Simulation summary

We ran DFT (PBE) on an As-for-Te substitution (next to 2 Hg and 2 Zn) in Cd1 Hg2 Te4 Zn1 (#25) (6.25% As-doped) and found that its theoretical energy gap between occupied and unoccupied states is 0.000 eV.

We ran WC on InGaAlAs3 (P3m1) and found that its theoretical energy gap between occupied and unoccupied states is 0.047 eV.

We ran HSE06 hybrid DFT on a neutral Sb vacancy in Al1 Ga2 P2 Sb1 (#156) (simulation box of 24 atoms) (remark: doubtful: the moment doesn't fit the electron count, so bands are partly filled on this k-mesh) and found that its theoretical energy gap between occupied and unoccupied states is 0.000 eV, its net magnetic moment of the simulation cell (spin only) is 0.500 μB and its highest spin magnetic moment among all atomic sites is 0.079 μB.

When a Ga-for-Mg substitution (site 1 of 2) in Ca1 H8 Mg3 (#71) (sublattice concentration 1/6) is calculated with HSE06 hybrid DFT, the theoretical energy gap between occupied and unoccupied states is 0.000 eV.

We ran r2SCAN+D3(BJ)-ATM on ordered InP$_{0.6}$Sb$_{0.4}$ (#160) and found that its theoretical energy gap between occupied and unoccupied states is 0.000 eV.

When a N-for-O substitution (3-fold site) in O3 Sn1 Sr1 (#74) (sublattice concentration 1/24) is calculated with DFT (PBE), the theoretical energy gap between occupied and unoccupied states is 0.524 eV.

When Ge1 N2 Zn1 (#160) is calculated with r2SCAN+rVV10, the theoretical energy gap between occupied and unoccupied states is 0.000 eV.

We ran PBEsol+U on neutral antisite Hf on the vanadium sublattice in Hf1 O4 V1 (#31) (simulation box of 24 atoms) and found that its theoretical energy gap between occupied and unoccupied states is 1.653 eV.

We ran DFT (PBE) on C substituting for N (site 2 of 2) in beta-Si3N4 (P63/m) (1 in 16) (remark: doubtful) and found that its theoretical energy gap between occupied and unoccupied states is 0.415 eV.

When a neutral native As interstitial in As1 Ga6 P5 (#156) (simulation box of 36 atoms) is calculated with DFT (PBE), the theoretical energy gap between occupied and unoccupied states is 0.000 eV.

When a Sb-for-Si substitution (next to 4 Sn) in ordered Si$_{0.5}$Sn$_{0.25}$Ge$_{0.25}$ (#25) (sublattice concentration 1/12) is calculated with AM05, the theoretical energy gap between occupied and unoccupied states is 0.000 eV.

When a P-for-Se substitution (site 3 of 3) in Ga2 In2 Se3 Te1 (#156) (8.33% P-doped) is calculated with DFT (PBE), the theoretical energy gap between occupied and unoccupied states is 0.000 eV.